When tetragonal Sn3O4 (P4_2/mbc, tetragonal) is calculated with MACE-MPA-0 (machine-learned potential), the max. Γ phonon freq. (computed cell) is 522.0 cm^-1.

We ran DFT (PBEsol) on the point defect Ge_Al (site 2 of 3) in orthorhombic ordered Nb0.5Ta0.5Al3 (Cmmm, orthorhombic) (1 of 24 replaced) and found that its density of states within about 0.4 eV of the Fermi energy is 0.215 states/eV per atom.